Calculated properties

An In atom (bonded to 5 O at 2.01 to 2.33 Å; 4.0 Å from the defect's centre; 0.7 Å into the amorphous SiO2 from the interface) at an O vacancy with added N (charge +5; 2.1 Å into the amorphous InGaZnO4 from the interface) in a stack of bilayer of a-SiO₂ on top of a-InGaZnO₄ was studied in HSE06 (remark: one small model of the interface; includes a wider rearrangement of the stack; an unsure alignment; atoms move off their sites; the passivant doesn't stay bonded at the defect), where its q_IAO(In) in the ground state equals 1.33 e.